| Crystal | Space group | System | Theory | Remark | Electron affinity [eV] |
|---|---|---|---|---|---|
| K2Mo2O7 | P-1, triclinic | (100) slab, top layer O, then O, from the bulk band edges | HSE06 hybrid DFT | - | 3.16 |
| DyMoB4 | Pbam, orthorhombic | (010) slab, top layer B, then B and Dy, from the bulk band edges | r2SCAN meta-GGA | 4f levels left out | 4.13 |
| Be2Sn2As3P | C2 | (11-1) surface, ending in As over BeSn, from the bulk band edges | HSE06 hybrid DFT | - | 3.86 |
| Ba3Si4 | P4_2/mnm, tetragonal | (001) slab, top layer a half-occupied layer of Ba, then Ba, from the bulk band edges | HSE06 hybrid DFT | - | 2.38 |
| ordered Sr0.75Ca0.25CuO2 | Pmmm, orthorhombic | (111) slab, top layer a half-occupied layer of SrO, then CuO, SrO, CuO and CaO, from the bulk band edges | r2SCAN meta-GGA | - | 4.27 |
| Sr2PtIrO6 | C2/m | (110) surface, ending in half a plane of Pt over O, from the bulk band edges | r2SCAN meta-GGA | - | 4.00 |
| SnP2N4 | Cmm2 | (010) surface, ending in half a plane of SnN2 over 2 P, from the bulk band edges | HSE06 hybrid DFT | - | 2.39 |
| Ba3SrCa2Te6 | C2/m | (512) surface, ending in Ba2SrCaTe4 (out of Ba3SrCa2Te6) over Ba3SrCa2Te6, from the bulk band edges | HSE06 hybrid DFT | - | 2.53 |
| ATO-type AlPO4 | - | (02-21) slab, top layer a half-occupied layer of O, then O, a half-occupied layer of O and O, from the bulk band edges | HSE06 hybrid DFT | - | 2.83 |
| calcite-type ScBO3 | R-3c | (01-12) surface, ending in half a plane of BO over O, from the bulk band edges | r2SCAN meta-GGA | - | 3.54 |
| Ca2Zr3O8 | C2/m, monoclinic | (31-1) slab, top layer O, then O and ZrO, from the bulk band edges | HSE06 hybrid DFT | - | 2.11 |
| ZnMnSiO4 | Cmcm, orthorhombic | (010) slab, top layer a half-occupied layer of O, then Zn, from the bulk band edges | r2SCAN+U | - | 4.63 |
| BiSbO3 | Pnnm, orthorhombic | (010) slab, top layer Bi, then O, from the bulk band edges | HSE06 hybrid DFT | - | 1.56 |
| Ta9VO25 | I-4, tetragonal | (100) slab, top layer O, then Ta (out of TaO), O (out of TaO2), a half-occupied layer of O, TaO (out of TaO2), O (out of TaO) and O, from the bulk band edges | r2SCAN meta-GGA | - | 3.05 |
| SrB2S4 | P2_1/c, monoclinic | (010) slab, top layer S, then B, from the bulk band edges | HSE06 hybrid DFT | - | 2.33 |
| NaBC4O8 | Cmcm, orthorhombic | (101) slab, top layer 2 O, then 2 O and 2 C, from the bulk band edges | HSE06 hybrid DFT | - | 3.62 |